DFT results

With r2SCAN+U, we obtain for MgNiO$_2$ (R$\bar{3}$m) (temperature: 300) (remark: without scattering by spins) a phonon thermal conductivity κ$_{ph}$ in the direction where it is highest, from the Boltzmann equation with r2SCAN+U at 300 K of 26.80 W m⁻¹ K⁻¹, a κ$_l$,avg (300 K, isotopically pure, BTE, r²SCAN+U) of 26.66 W m⁻¹ K⁻¹, a r2SCAN+U phonon thermal conductivity in the a direction at 300 K from Boltzmann transport theory of 26.80 W m⁻¹ K⁻¹, a lattice contribution to the thermal conductivity along b at 300 K (Peierls–Boltzmann equation, r2SCAN with a Hubbard U correction) of 26.80 W m⁻¹ K⁻¹ and a c-axis lattice thermal conductivity at 300 K from the Boltzmann transport equation with r2SCAN+U of 21.80 W m⁻¹ K⁻¹. Calculations on AgGe$_2$P$_3$ (Cmc2$_1$) with HSE06+D3 yield a calculated direct band gap of 1.24 eV, a crystal density of 4.74 g/cm³ and an energy relative to the most stable decomposition products of 161 meV atom⁻¹.